First-principles data

alpha-cristobalite SiO2 (101) surface carrying 4.9 × 10¹⁴ single silanols/cm², band of the C-C stretch of CH3 bonded to C (mixed with the N-C stretch of CH2 bonded to C and N; rock of CH3 bonded to C; the lower in wavenumber of 2 such; one mode per cell) at the reacting site before the step O-Hf(NEtMe)(OH)2* + H2O → O-Hf(OH)3* + HNEtMe (earlier: Hf(NEtMe)4 binds at O-H and loses NEtMe as HNEtMe, then H2O replaces the grafted group's NEtMe with OH, releasing HNEtMe (twice)), supercell cross-section 1.6 nm² | DFT (PBEsol) (remark: such values missed their lab check in r2SCAN+rVV10) | harmonic frequency 886 1/cm